Simulation summary

According to HISS+SOC, a two-dimensional crystal of Bi5SbS4Te5 in Cm, monoclinic (1-layer) has a theoretical band gap Eg of 0.74 eV. According to PBEsol, LaLu5IrTe2 in Amm2, orthorhombic has a mass per unit volume of 10.73 g/cc, an average nearest-neighbor distance of 2.932 angstrom, a lattice parameter a of 3.850 angstrom, a unit cell dimension b of 14.67 angstrom, a cell parameter along the c axis of 8.007 angstrom and an average distance from La to its 2 nearest neighbors of 2.996 angstrom. At the LDA level, ordered Ge0.25Si0.75 (110) in I-42d, tetragonal (7.8 Å slab, dangling bonds saturated with H) shows an E_vac − E_CBM of 3.65 eV. At the r2SCAN+rVV10 level, C_i^{0} in CaCo3B2 in P6/mmm, hexagonal (36 atoms per supercell, pure elements as reference) shows a formation energy E_f of 1.93 eV.